Computed values

r2SCAN+rVV10 predicts that C20H24N2O10 (#2) has an elastic constant (C45) of 6.8 GPa, an elastic constant (C46) of -0.3 GPa and an elastic constant (C56) of -2.0 GPa. r2SCAN+U predicts that the potassium vanadium oxide KV4O8 (#12) has an elastic constant (C44) of 83.9 GPa, an elastic constant (C55) of 26.7 GPa, an elastic constant (C66) of 71.6 GPa, an elastic constant (C15) of -15.3 GPa, an elastic constant (C25) of -2.0 GPa and an elastic constant (C35) of 5.6 GPa. DFT-r2SCAN gives the Mn-Fe-Ga compound MnFe3Ga (#11) an elastic constant (C46) of 34.9 GPa. DFT-r2SCAN predicts that the Ba-Y-Pd-Ga compound BaYPd2Ga2 (#164) has an elastic constant (C11) of 101 GPa, an elastic constant (C12) of 64.6 GPa, an elastic constant (C13) of 50.0 GPa, an elastic constant (C33) of 71.6 GPa, an elastic constant (C44) of 10.3 GPa and an elastic constant (C14) of 0.3 GPa. DFT-r2SCAN gives the iron aluminum germanide Fe4AlGe (#12) an elastic constant (C46) of -4.9 GPa. DFT-r2SCAN gives the Co-Ni-Cu-Al compound CoNiCuAl (#216) an elastic constant (C11) of 199 GPa, an elastic constant (C12) of 146 GPa and an elastic constant (C44) of 142 GPa. DFT-r2SCAN predicts that arsenopyrite-type RhP2 (P21/c) has an elastic constant (C11) of 346 GPa, an elastic constant (C12) of 78.4 GPa, an elastic constant (C13) of 93.3 GPa, an elastic constant (C22) of 434 GPa, an elastic constant (C23) of 77.1 GPa and an elastic constant (C33) of 365 GPa. DFT-r2SCAN gives the palladium boride Pd3B (#62) an elastic constant (C11) of 316 GPa, an elastic constant (C12) of 123 GPa, an elastic constant (C13) of 169 GPa, an elastic constant (C22) of 247 GPa, an elastic constant (C23) of 159 GPa and an elastic constant (C33) of 274 GPa. r2SCAN+U gives CoNiO6Te2 (#5) an elastic constant (C46) of 2.1 GPa. DFT-r2SCAN gives ScRuZn2 (I4/mmm) an elastic constant (C11) of 172 GPa, an elastic constant (C12) of 137 GPa, an elastic constant (C13) of 109 GPa, an elastic constant (C33) of 180 GPa, an elastic constant (C44) of 94.8 GPa and an elastic constant (C66) of 47.1 GPa. DFT-r2SCAN gives Ag2PS3 (silver hexathiohypodiphosphate) (#19) an elastic constant (C11) of 74.1 GPa, an elastic constant (C12) of 28.0 GPa, an elastic constant (C13) of 21.4 GPa, an elastic constant (C22) of 60.9 GPa, an elastic constant (C23) of 25.6 GPa and an elastic constant (C33) of 41.1 GPa. DFT-r2SCAN gives the calcium yttrium scandium sulfide Ca2YScS4 (#10) an elastic constant (C11) of 149 GPa, an elastic constant (C12) of 38.1 GPa, an elastic constant (C13) of 52.0 GPa, an elastic constant (C22) of 148 GPa, an elastic constant (C23) of 52.0 GPa and an elastic constant (C33) of 135 GPa. DFT-r2SCAN gives the Hf-Zr-Co-Zn compound HfZrCo2Zn (#44) an elastic constant (C44) of 32.8 GPa, an elastic constant (C55) of 59.5 GPa and an elastic constant (C66) of 61.5 GPa. DFT-r2SCAN gives the strontium iridium phosphide SrIr2P2 (#154) an elastic constant (C11) of 202 GPa, an elastic constant (C12) of 117 GPa, an elastic constant (C13) of 98.4 GPa, an elastic constant (C33) of 255 GPa, an elastic constant (C44) of 75.3 GPa and an elastic constant (C14) of 10.0 GPa. DFT-r2SCAN predicts that the lanthanum iron zirconium nitride LaFeZr2N4 (#63) has an elastic constant (C11) of 343 GPa, an elastic constant (C12) of 135 GPa, an elastic constant (C13) of 105 GPa, an elastic constant (C22) of 386 GPa, an elastic constant (C23) of 120 GPa and an elastic constant (C33) of 334 GPa. r2SCAN+U gives lanthanum orthoferrite perovskite (#62) an elastic constant (C44) of 94.1 GPa, an elastic constant (C55) of 78.2 GPa and an elastic constant (C66) of 99.3 GPa. DFT-r2SCAN gives La2Fe2Ge2N (C2/m) an elastic constant (C11) of 192 GPa, an elastic constant (C12) of 38.2 GPa, an elastic constant (C13) of 37.4 GPa, an elastic constant (C22) of 159 GPa, an elastic constant (C23) of 81.1 GPa and an elastic constant (C33) of 118 GPa. r2SCAN+U predicts that MgMnO7P2 (#5) has an elastic constant (C46) of 0.5 GPa. DFT-r2SCAN predicts that the Ca-Mg-Ga compound CaMgGa2 (#62) has an elastic constant (C11) of 72.1 GPa, an elastic constant (C12) of 18.7 GPa, an elastic constant (C13) of 30.8 GPa, an elastic constant (C22) of 127 GPa, an elastic constant (C23) of 20.3 GPa and an elastic constant (C33) of 87.2 GPa. r2SCAN+U predicts that B2BaCrO6 (#2) has an elastic constant (C24) of 9.4 GPa, an elastic constant (C25) of -13.6 GPa, an elastic constant (C26) of 6.5 GPa, an elastic constant (C34) of 2.3 GPa, an elastic constant (C35) of -0.7 GPa and an elastic constant (C36) of 0.9 GPa. DFT-r2SCAN predicts that Li6WN4 (lithium nitridotungstate) (#137) has an elastic constant (C11) of 195 GPa, an elastic constant (C12) of 53.0 GPa, an elastic constant (C13) of 36.7 GPa, an elastic constant (C33) of 169 GPa, an elastic constant (C44) of 70.2 GPa and an elastic constant (C66) of 83.3 GPa. r2SCAN+rVV10 predicts that CaIn2SnTe4 (P2/m) has an elastic constant (C11) of 63.6 GPa, an elastic constant (C12) of 33.6 GPa, an elastic constant (C13) of 37.0 GPa, an elastic constant (C22) of 64.0 GPa, an elastic constant (C23) of 34.8 GPa and an elastic constant (C33) of 65.6 GPa. DFT-r2SCAN predicts that the Mn-Pt-Ga compound MnPt6Ga (#123) has an elastic constant (C11) of 303 GPa, an elastic constant (C12) of 194 GPa, an elastic constant (C13) of 197 GPa, an elastic constant (C33) of 306 GPa, an elastic constant (C44) of 92.2 GPa and an elastic constant (C66) of 94.0 GPa. DFT-r2SCAN predicts that Tb3Pd7P4 (C2/m) has an elastic constant (C44) of 67.6 GPa, an elastic constant (C55) of 51.9 GPa, an elastic constant (C66) of 62.1 GPa, an elastic constant (C15) of -6.8 GPa, an elastic constant (C25) of -3.0 GPa and an elastic constant (C35) of 6.4 GPa. DFT-r2SCAN predicts that MgMoO4·H2O (#2) has an elastic constant (C44) of 27.1 GPa, an elastic constant (C55) of 22.3 GPa, an elastic constant (C66) of 44.6 GPa, an elastic constant (C14) of -3.9 GPa, an elastic constant (C15) of -1.0 GPa and an elastic constant (C16) of 2.3 GPa. r2SCAN+U gives the potassium manganese vanadium fluoride K2MnVF6 (#225) an elastic constant (C11) of 146 GPa, an elastic constant (C12) of 37.6 GPa and an elastic constant (C44) of 24.2 GPa. r2SCAN+rVV10 predicts that Sb4Te3 (#166) has an elastic constant (C11) of 82.8 GPa, an elastic constant (C12) of 23.3 GPa, an elastic constant (C13) of 23.2 GPa, an elastic constant (C33) of 32.5 GPa, an elastic constant (C44) of 31.2 GPa and an elastic constant (C14) of 17.1 GPa. DFT-r2SCAN gives the Sc-Ni-Pd-Ga compound ScNiPdGa (#216) an elastic constant (C11) of 174 GPa, an elastic constant (C12) of 127 GPa and an elastic constant (C44) of 55.5 GPa. r2SCAN+U gives the zinc iron oxide ZnFeO3 (#2) an elastic constant (C11) of 291 GPa, an elastic constant (C12) of 142 GPa, an elastic constant (C13) of 107 GPa, an elastic constant (C22) of 290 GPa, an elastic constant (C23) of 113 GPa and an elastic constant (C33) of 245 GPa. DFT-r2SCAN predicts that the strontium magnesium nickel germanide Sr2MgNi4Ge3 (#115) has an elastic constant (C11) of 137 GPa, an elastic constant (C12) of 54.7 GPa, an elastic constant (C13) of 74.1 GPa, an elastic constant (C33) of 114 GPa, an elastic constant (C44) of 45.1 GPa and an elastic constant (C66) of 28.0 GPa. r2SCAN+rVV10 gives C3H6N2O4 (#14) an elastic constant (C44) of 3.8 GPa, an elastic constant (C55) of 10.8 GPa, an elastic constant (C66) of 5.3 GPa, an elastic constant (C15) of 1.8 GPa, an elastic constant (C25) of 0.3 GPa and an elastic constant (C35) of -7.2 GPa. DFT-r2SCAN gives TiVWAl (F-43m) an elastic constant (C11) of 242 GPa, an elastic constant (C12) of 131 GPa and an elastic constant (C44) of 107 GPa.